- an extra Br atom in amorphous TiSi, in one cell, at the highest saddle of the easiest endless path, with nearby atoms Ti 2.42, Ti 2.52, Ti 2.55, Si 2.56, Ti 2.56, Si 2.77, Ti 2.77 Å away, without zero-point energy: RPBE on rescaled r2SCAN geometries (remark: not checked against measurements; a site's energy may be too low, if the glass itself settled; a most stable site has a host atom moved to another place, and a lower one may have been missed; an unconverged hop may be higher; the chain of hops may not join up in DFT; for H in metallic glasses such barriers are mostly above the measured ones; a learned potential made the glass) activation energy for diffusion Qd 2.54 eV
- added bromine atom in amorphous Ti35Si22N43, averaged over cells, excluding ZPE: PBEsol on rescaled r2SCAN geometries (remark: not checked against measurements; a site's energy may be too low, if the glass itself settled; a saddle's energy may be too low, if the glass itself settled; a most stable site has a host atom moved to another place, and a lower one may have been missed; leaves out a cell with no converged saddle; for H in metallic glasses such barriers are mostly above the measured ones; a learned potential made the glass) activation energy for diffusion Qd 4.85 eV
- an extra Ar atom in amorphous Ti35Si22N43, in one cell, at the highest saddle of the easiest endless path, with nearby atoms Ti 2.49, N 2.51, Ti 2.52, N 2.56, Si 2.56, Si 2.63, N 2.68, N 2.68, N 2.78, Ti 3.00 Å away, without zero-point energy: RPBE on rescaled r2SCAN geometries (remark: not checked against measurements; a most stable site has a host atom moved to another place, and a lower one may have been missed; for H in metallic glasses such barriers are mostly above the measured ones; a learned potential made the glass) activation energy for diffusion Qd 4.16 eV
- added sulfur atom in amorphous W2N, in one cell, at the highest saddle of the easiest endless path, with nearby atoms W 2.29, W 2.35, W 2.38, W 2.40, W 2.40, N 2.48, N 2.59 Å away, without zero-point energy: r²SCAN (remark: not checked against measurements; a site's energy may be too low, if the glass itself settled; the glass itself settled at a saddle, which makes this unsure; a cell of the glass isn't fully settled; the settled glass's own saddles weren't calculated, which makes the barrier unsure; a most stable site has a host atom moved to another place, and a lower one may have been missed; for H in metallic glasses such barriers are mostly above the measured ones; a learned potential made the glass) activation energy for diffusion Qd 4.25 eV
- added oxygen atom in amorphous Ti38B25N37, ZPE-uncorrected, 1.82, 1.85 and 1.91 Å from nearby titanium atoms, at the highest TS of one cell's lowest-barrier percolating path: r²SCAN (remark: not checked against measurements; a most stable site has a host atom moved to another place, and a lower one may have been missed; for H in metallic glasses such barriers are mostly above the measured ones; a learned potential made the glass) activation energy for diffusion Qd 3.67 eV
- added chlorine atom in amorphous Ru72B28, in one cell, at the highest saddle of the easiest endless path, with nearby atoms Ru 2.16, Ru 2.16, Ru 2.19, Ru 2.67 Å away, without zero-point energy: RPBE on rescaled r2SCAN geometries (remark: not checked against measurements; a most stable site has a host atom moved to another place, and a lower one may have been missed; one hop may have a higher saddle; for H in metallic glasses such barriers are mostly above the measured ones; a learned potential made the glass) activation energy for diffusion Qd 2.63 eV